DFT results

Task: estimate the ωB97M-V//r²SCAN+rVV10 result for NH adsorbate on the (101) surface of α-cristobalite SiO2 with a single silanol coverage of 4.9 per nm² (coverage 0.61 per nm², reacted: NH2 (with H from the surface, on O)) (remark: the same calculation in r2SCAN+rVV10 missed its lab check; other products may be lower).
Answer: adsorption energy with surface reaction, referenced to the gas-phase molecule (exothermic negative) -1.99 eV